Crystal  Symmetry  Theory  Calculated E$_{g}$ [eV]
cesium palladium thallium arsenide (CsPdTlAs$_{2}$)  Cmcm, #63  HSE06  0.8